## polar o-phase (Pca21) HfO2 (101) film with 8 layers of metal ions and vacuum on both sides, polarization along c, NH substituted for O on both surfaces, 3 per surface per 36 Å² cell
r²SCAN+rVV10 results
remark: not checked against measurements
energy of the crystal that it was cut from relative to the bulk monoclinic (P21/c) phase: 44.8 meV per cation

## polar o-phase (Pca21) ZrO2 (111) film with 2 layers of metal ions and vacuum on both sides, 1 by 2 cell, polar axis c, positive face gains and negative face loses 1 O²⁻ per 92 Å² cell, face names follow the film's polarization when cut
one-shot HSE06 on r²SCAN+rVV10 orbitals and geometries results
remark: not checked against measurements
energy of the crystal that it was cut from relative to the bulk monoclinic (P21/c) phase: 62.4 meV per cation

## polar o-phase (Pca21) Hf0.5Zr0.5O2 (001) film with 6 layers of metal ions and vacuum on both sides, polar axis c, Hf and Zr in alternate planes, with 2 × (OH⁻ added on the positive face and H⁺ added on the negative face) per 26 Å² cell, faces named by its polarization as cut
r²SCAN+rVV10 results
remark: not checked against measurements
energy of the crystal that it was cut from relative to the bulk monoclinic (P21/c) phase: 39.3 meV per cation